DFT results

* TlCdZrF7 in Cmcm, neutral Tl vacancy, 40-atom cell, from the pure elements: r2SCAN+rVV10 (remark: doubtful: it includes the strain energy of another functional's geometry) defect formation enthalpy ΔHf 3.91 eV
* TiMo2Al2 in P4/mbm, (100) surface, 13.5 Å film: DFT-PBEsol E_vac − EF 4.33 eV